Calculated properties

At the LDA level, Sr2HfMoO6 (Fm-3m) (on the lattice of Ba2HfMoO6) shows a density of states within about 0.2 eV of the Fermi level of 0.417 states/eV per atom and a largest spin moment on one atom of 0.001 μB.